## cubic Mg$_{3}$NF$_{3}$(100) with a cubic Si(100) overlayer
r2SCAN+rVV10 with HSE06 band edges results
VBO (Si − Mg$_{3}$NF$_{3}$): 3.03 eV
CBO (Si − Mg$_{3}$NF$_{3}$): -1.33 eV

## platinum substitution for molybdenum at the MoSi$_{2}$(110)/Si(001) interface, 1.12×10¹⁴ atoms/cm²
DFT (r2SCAN) results
remark: another sort of site lies lower; an idealized interface; this method failed its lab check
electron Schottky barrier height: 0.58 eV
p-type Schottky barrier height: 0.20 eV

## cubic ZnSe(110) with a tetragonal Ga$_{2}$AsP(100) [zincblende (110)] overlayer
r2SCAN+rVV10 results
remark: not checked against measurements
VBO (Ga$_{2}$AsP − ZnSe): 0.65 eV
CBO (Ga$_{2}$AsP − ZnSe): 0.26 eV

## NbCrN on 3C-SiC(001)
DFT (r2SCAN) results
interface energy per unit area: 0.54 J/m^2

## interfacial K interstitial in the abrupt model of SiO$_{2}$ on Si(110), 1.59×10¹⁴ atoms/cm²
hybrid DFT (HSE06) results
remark: another sort of site lies lower; a nearly equal site gives another shift; a lone dopant may differ; an idealized interface; this method failed its lab check
energy change on moving the impurity from bulk silicon to the interface: -5.48 eV

## Pmmn Ag3Sn(100) on P63/mmc Ti2GaC(0001)
r2SCAN+rVV10 results
separation work: 3.62 J/m^2
shortest nearest-neighbor distance across the interface: 2.90 Å
contact potential difference: -0.32 eV

## Pm-3m YZn(110) on P-3m1 Mg3Nb6O11(11-20)
r2SCAN+rVV10 with HSE06 band edges results
remark: this method failed a lab check: a barrier's change between two metals on one substrate
E$_{c}$ − E$_{F}$ at the interface: 0.62 eV
E$_{F}$ − E$_{v}$ at the interface: 0.56 eV

## hexagonal AuSn(10$\bar{1}$1)/SnSe(100) (Pnma) interface
r2SCAN+rVV10 with HSE06 band edges results
remark: this method failed a lab check: a barrier's change between two metals on one substrate
E$_{c}$ − E$_{F}$ at the interface: 0.36 eV
E$_{F}$ − E$_{v}$ at the interface: 0.62 eV